Q: What does r2SCAN+rVV10 give for LaAgBr₄ (space group C2/m, no. 12)?
A: The Ag 4d electron count per atom (filled states) is 9.9, the occupied Ag 4d band centre relative to the VBM is -2.21 eV, the La 5d electron count per atom (filled states) is 1.6, the La 4f electron count per atom (filled states) is 0.2, the occupied La 4f band centre relative to the VBM is -1.85 eV and the Br 4p electron count per atom (filled states) is 5.4.

Task: estimate the r2SCAN result for LaSc₂Pd₃ (space group P4/mmm, no. 123).
Answer: Pd 4d electron count per atom (filled states) 9.3 and mean energy of the filled palladium 4d states measured from the Fermi level -3.44 eV

Q: What does r2SCAN give for ScInO₃ (space group P6₃/mmc, no. 194)?
A: The Sc 3d electron count per atom (filled states) is 1.2, the occupied Sc 3d band centre relative to the VBM is -2.59 eV, the In 5s electron count per atom (filled states) is 0.6, the occupied In 5s band centre relative to the VBM is -4.20 eV, the In 5p electron count per atom (filled states) is 0.7 and the occupied In 5p band centre relative to the VBM is -2.57 eV.

Task: estimate the r2SCAN result for Ca₁₀Al₃Ti₄Ta₃Si₁₀O₅₀ (space group P-1, no. 2).
Answer: Al 3p electron count per atom (filled states) 0.7, occupied Al 3p band centre relative to the VBM -3.90 eV, Ti 3d electron count per atom (filled states) 1.9, occupied Ti 3d band centre relative to the VBM -3.14 eV, Ta 5d electron count per atom (filled states) 2.3 and occupied Ta 5d band centre relative to the VBM -3.82 eV

Task: estimate the r2SCAN+rVV10 result for SrIrCl₆ (space group C2/c, no. 15).
Answer: Ir 5d electron count per atom (filled states) 7.1, mean energy of the filled iridium 5d states measured from the Fermi level -3.19 eV, Cl 3p electron count per atom (filled states) 5.4 and mean energy of the filled chlorine 3p states measured from the Fermi level -2.87 eV

Task: estimate the r2SCAN result for Pa (space group I4/mmm, no. 139).
Answer: Pa 6d electron count per atom (filled states) 2.8, mean energy of the filled protactinium 6d states measured from the Fermi level -1.84 eV, Pa 5f electron count per atom (filled states) 1.6 and mean energy of the filled protactinium 5f states measured from the Fermi level -0.91 eV

Q: What does r2SCAN+rVV10 give for MgAl₂Te₂Se₂ (space group P1, no. 1)?
A: The Al 3p electron count per atom (filled states) is 1.8, the Te 5s electron count per atom (filled states) is 1.7, the occupied Te 5s band centre relative to the VBM is -10.45 eV, the Te 5p electron count per atom (filled states) is 4.6, the occupied Te 5p band centre relative to the VBM is -1.74 eV and the Se 4p electron count per atom (filled states) is 4.8.

Q: What does r2SCAN give for Co₃Zn₅ (space group Cmmm, no. 65)?
A: The Co 3d electron count per atom (filled states) is 8.0, the mean energy of the filled cobalt 3d states measured from the Fermi level is -2.42 eV, the Zn 3d electron count per atom (filled states) is 10 and the mean energy of the filled zinc 3d states measured from the Fermi level is -7.82 eV.

Q: What does r2SCAN+U give for Mg2UMoO6 (space group R3)?
A: The U 6d electron count per atom (filled states) is 1.6, the occupied U 6d band centre relative to the VBM is -4.69 eV, the U 5f electron count per atom (filled states) is 2.6, the occupied U 5f band centre relative to the VBM is -1.77 eV, the Mo 4d electron count per atom (filled states) is 4.0 and the occupied Mo 4d band centre relative to the VBM is -2.57 eV.

Task: estimate the r2SCAN result for Ti2PS (space group R3m).
Answer: Ti 3d electron count per atom (filled states) 3.0, mean energy of the filled titanium 3d states measured from the Fermi level -2.90 eV, P 3p electron count per atom (filled states) 3.8, mean energy of the filled phosphorus 3p states measured from the Fermi level -4.46 eV, S 3p electron count per atom (filled states) 4.7 and mean energy of the filled sulfur 3p states measured from the Fermi level -5.35 eV

Q: What does r2SCAN+U give for Pu(HF₂)F₂ (space group Cmcm, no. 63)?
A: The F 2p electron count per atom (filled states) is 5.5 and the occupied F 2p band centre relative to the VBM is -5.62 eV.

Q: What does r2SCAN give for Pb₂MgWO₆ (space group Pnma, no. 62)?
A: The O 2p electron count per atom (filled states) is 5.0 and the occupied O 2p band centre relative to the VBM is -2.73 eV.